Computed values

Formula	Symmetry	Method	Result
K₅CrO₄F₂	Amm2	r²SCAN+U	energy of formation -2.27 eV per atom
AsI₃F₆	P1̄	r²SCAN+rVV10	electron density of states mass 6.5 m_e; effective density of conduction states at 300 K 4.1e+20 per cm³; distance to the next conduction band 0.02 eV; hole mass 2.6 m_e; hole density of states mass 4.1 m_e; effective density of valence states at 300 K 2.1e+20 per cm³